Computed values

Formula; Space group; System; Theory; Minimum Sb–Se interatomic distance in charge state +3 [Å]; off-center displacement of Sb (charge state +3) [Å]; Minimum Sb–Se interatomic distance in charge state +2 [Å]; off-center displacement of Sb (charge state +2) [Å]; Minimum Sb–Se interatomic distance in charge state +1 [Å]; off-center displacement of Sb (charge state +1) [Å]
MgZn3Se4; P-43m; Sb_Zn defect, ordered alloy; DD-RSH-CAM; 2.51; 0.01; 2.64; 0.01; 2.73; 0.01